First-principles data

compound, symmetry, functional, result
M-type LuO₄Ta, #15, DFT-r2SCAN, "electrons per atom (filled shells, O 2p) 4.9; band centre from the valence band top (filled shells, O 2p) -2.31 eV"
AgInYZn, #216, DFT-r2SCAN, "electrons per atom (filled shells, In 5s) 1.2; band centre from the Fermi level (filled shells, In 5s) -6.53 eV; electrons per atom (filled shells, In 5p) 2.9; band centre from the Fermi level (filled shells, In 5p) -3.07 eV"
AgSbSe₂, #15, DFT-r2SCAN, "electrons per atom (filled shells, Ag 4d) 9.9; band centre from the valence band top (filled shells, Ag 4d) -3.71 eV; electrons per atom (filled shells, Sb 5s) 1.8; band centre from the valence band top (filled shells, Sb 5s) -9.11 eV; electrons per atom (filled shells, Sb 5p) 2.6; electrons per atom (filled shells, Se 4p) 4.6"
Cu₂HfSeTe₂, #12, DFT-r2SCAN, "electrons per atom (filled shells, Cu 3d) 9.8; band centre from the valence band top (filled shells, Cu 3d) -2.93 eV; electrons per atom (filled shells, Hf 5d) 2.9; electrons per atom (filled shells, Te 5s) 1.8; band centre from the valence band top (filled shells, Te 5s) -11.91 eV; electrons per atom (filled shells, Te 5p) 4.5"
Ge₈SeTe₇, #160, r2SCAN+rVV10, "electrons per atom (filled shells, Ge 4s) 1.9; band centre from the valence band top (filled shells, Ge 4s) -7.53 eV; electrons per atom (filled shells, Ge 4p) 2.2; electrons per atom (filled shells, Te 5s) 1.8; band centre from the valence band top (filled shells, Te 5s) -11.59 eV; electrons per atom (filled shells, Te 5p) 4.1"
CuGa₂Sr₂Zn, #72, DFT-r2SCAN, "electrons per atom (filled shells, Ga 4p) 3.2; band centre from the Fermi level (filled shells, Ga 4p) -1.78 eV"
AgCaGa₂Pt, #129, DFT-r2SCAN, "electrons per atom (filled shells, Ga 4p) 2.4; band centre from the Fermi level (filled shells, Ga 4p) -3.02 eV"
CuK₂Se₄V, #70, r2SCAN+rVV10, "electrons per atom (filled shells, K 3p) 6.0; band centre from the valence band top (filled shells, K 3p) -13.72 eV; electrons per atom (filled shells, Cu 3d) 9.6; band centre from the valence band top (filled shells, Cu 3d) -2.23 eV; electrons per atom (filled shells, V 3d) 3.8; band centre from the valence band top (filled shells, V 3d) -2.36 eV"
C18H17FN2O, P-1, r2SCAN+rVV10, "electrons per atom (filled shells, C 2p) 2.8; band centre from the valence band top (filled shells, C 2p) -5.57 eV; electrons per atom (filled shells, H 1s) 0.7; band centre from the valence band top (filled shells, H 1s) -6.06 eV; electrons per atom (filled shells, O 2p) 4.2; band centre from the valence band top (filled shells, O 2p) -5.16 eV"
NbV2Ga2, C2/m, DFT-r2SCAN, "electrons per atom (filled shells, Ga 4p) 2.3; band centre from the Fermi level (filled shells, Ga 4p) -3.01 eV"
FH₂O₂Rb, #113, DFT-r2SCAN, "electrons per atom (filled shells, F 2p) 5.7; band centre from the valence band top (filled shells, F 2p) -1.88 eV"
Cl₆MnNa₂Tl, #146, r2SCAN+U+rVV10, "electrons per atom (filled shells, Tl 6s) 1.5; band centre from the valence band top (filled shells, Tl 6s) -4.37 eV; electrons per atom (filled shells, Tl 6p) 1.1; electrons per atom (filled shells, Mn 3d) 5.2; band centre from the valence band top (filled shells, Mn 3d) -3.32 eV; electrons per atom (filled shells, Cl 3p) 5.6"
RbTl3Cl4, Cmmm, r2SCAN+rVV10, "electrons per atom (filled shells, Rb 4p) 6.0; band centre from the valence band top (filled shells, Rb 4p) -9.68 eV; electrons per atom (filled shells, Tl 6s) 1.9; band centre from the valence band top (filled shells, Tl 6s) -3.57 eV; electrons per atom (filled shells, Tl 6p) 0.7; electrons per atom (filled shells, Cl 3p) 5.5"
Cl₈Co₂Np, #15, r2SCAN+U+rVV10, "electrons per atom (filled shells, Co 3d) 7.2; band centre from the valence band top (filled shells, Co 3d) -3.23 eV; electrons per atom (filled shells, Np 6d) 2.1; electrons per atom (filled shells, Np 5f) 3.8; band centre from the valence band top (filled shells, Np 5f) -0.65 eV; electrons per atom (filled shells, Cl 3p) 5.4"
GeS₂Sn, #25, DFT-r2SCAN, "electrons per atom (filled shells, Sn 5s) 1.9; band centre from the Fermi level (filled shells, Sn 5s) -6.12 eV; electrons per atom (filled shells, Sn 5p) 1.7; electrons per atom (filled shells, Ge 4s) 1.9; band centre from the Fermi level (filled shells, Ge 4s) -7.61 eV; electrons per atom (filled shells, Ge 4p) 1.9"
Te₂ZnZr₆, #189, DFT-r2SCAN, "electrons per atom (filled shells, Zr 4d) 3.3; band centre from the Fermi level (filled shells, Zr 4d) -1.84 eV; electrons per atom (filled shells, Zn 3d) 9.9; band centre from the Fermi level (filled shells, Zn 3d) -7.40 eV; electrons per atom (filled shells, Te 5s) 1.6; band centre from the Fermi level (filled shells, Te 5s) -13.30 eV"
AgGa₁₂Y₃, #123, DFT-r2SCAN, "electrons per atom (filled shells, Ga 4p) 1.9; band centre from the Fermi level (filled shells, Ga 4p) -3.52 eV"
LaPd2As2, I4/mmm, DFT-r2SCAN, "electrons per atom (filled shells, La 5d) 2.1; band centre from the Fermi level (filled shells, La 5d) -2.87 eV; electrons per atom (filled shells, La 4f) 0.2; band centre from the Fermi level (filled shells, La 4f) -1.94 eV; electrons per atom (filled shells, Pd 4d) 9.3; band centre from the Fermi level (filled shells, Pd 4d) -3.34 eV"
α-C₃Mg₂, -, DFT-r2SCAN, "electrons per atom (filled shells, C 2p) 3.7; band centre from the valence band top (filled shells, C 2p) -4.33 eV"
Cd₂CsRbSb₂, #164, r2SCAN+rVV10, "electrons per atom (filled shells, Cs 5p) 6.0; band centre from the valence band top (filled shells, Cs 5p) -9.34 eV; electrons per atom (filled shells, Rb 4p) 6.0; band centre from the valence band top (filled shells, Rb 4p) -11.75 eV; electrons per atom (filled shells, Cd 4d) 10; band centre from the valence band top (filled shells, Cd 4d) -8.93 eV"
Al₃C₃Nb₄Zr₂, #15, DFT-r2SCAN, "electrons per atom (filled shells, C 2p) 3.2; band centre from the Fermi level (filled shells, C 2p) -4.20 eV"
As₂NZr₆, #12, DFT-r2SCAN, "electrons per atom (filled shells, Zr 4d) 3.0; band centre from the Fermi level (filled shells, Zr 4d) -1.99 eV; electrons per atom (filled shells, As 4s) 1.5; band centre from the Fermi level (filled shells, As 4s) -11.88 eV; electrons per atom (filled shells, As 4p) 3.7; band centre from the Fermi level (filled shells, As 4p) -4.02 eV"
LiPaVO5, C2/c, DFT-r2SCAN, "electrons per atom (filled shells, Pa 6d) 1.6; band centre from the valence band top (filled shells, Pa 6d) -5.92 eV; electrons per atom (filled shells, Pa 5f) 1.5; band centre from the valence band top (filled shells, Pa 5f) -4.64 eV; electrons per atom (filled shells, V 3d) 3.0; band centre from the valence band top (filled shells, V 3d) -4.75 eV"
KSm(SO₄)₂·H₂O, #14, DFT-r2SCAN, "electrons per atom (filled shells, K 3p) 6.0; band centre from the valence band top (filled shells, K 3p) -10.68 eV; electrons per atom (filled shells, Sm 5d) 1.1; band centre from the valence band top (filled shells, Sm 5d) -3.80 eV; electrons per atom (filled shells, H 1s) 0.4; band centre from the valence band top (filled shells, H 1s) -6.82 eV"